{"formula": "Hf3AuC", "sg": "Pm-3m", "xc": "r²SCAN", "interband contribution to ε_2 at 3 eV": 18, "interband contribution to ε_2 at 5 eV": 10}
{"formula": "Pt6AuIn", "sg": "P4/mmm", "xc": "r²SCAN", "interband contribution to ε_2 at 0.5 eV": 96, "interband contribution to ε_2 at 0.75 eV": 69, "interband contribution to ε_2 at 1 eV": 37, "interband contribution to ε_2 at 1.25 eV": 30, "interband contribution to ε_2 at 1.5 eV": 27, "interband contribution to ε_2 at 2 eV": 22}
{"formula": "LaCu2ZnAl", "sg": "I-4m2", "xc": "r²SCAN", "interband contribution to ε_2 at 0.5 eV": 96, "interband contribution to ε_2 at 0.75 eV": 64, "interband contribution to ε_2 at 1 eV": 38, "interband contribution to ε_2 at 1.25 eV": 22, "interband contribution to ε_2 at 1.5 eV": 15, "interband contribution to ε_2 at 2 eV": 15}
{"formula": "CaRhPdSn2", "sg": "P4/nmm", "xc": "r²SCAN", "interband contribution to ε_2 at 3 eV": 6.6, "interband contribution to ε_2 at 5 eV": 6.3}
{"formula": "Pt2MnIn", "sg": "I4/mmm", "xc": "r²SCAN", "interband contribution to ε_2 at 3 eV": 14, "interband contribution to ε_2 at 5 eV": 7.8}
{"formula": "BaAg3Ga2", "sg": "P6/mmm", "xc": "r²SCAN", "interband contribution to ε_2 at 3 eV": 5.0, "interband contribution to ε_2 at 5 eV": 4.6}
{"formula": "MgRuGe", "sg": "I4mm", "xc": "r²SCAN", "interband contribution to ε_2 at 0.5 eV": 0.00, "interband contribution to ε_2 at 0.75 eV": 0.16, "interband contribution to ε_2 at 1 eV": 3.1, "interband contribution to ε_2 at 1.25 eV": 11, "interband contribution to ε_2 at 1.5 eV": 23, "interband contribution to ε_2 at 2 eV": 18}
{"formula": "Ca2Fe2Co3C4", "sg": "Fmmm", "xc": "r²SCAN", "interband contribution to ε_2 at 0.5 eV": 15, "interband contribution to ε_2 at 0.75 eV": 16, "interband contribution to ε_2 at 1 eV": 25, "interband contribution to ε_2 at 1.25 eV": 26, "interband contribution to ε_2 at 1.5 eV": 23, "interband contribution to ε_2 at 2 eV": 21}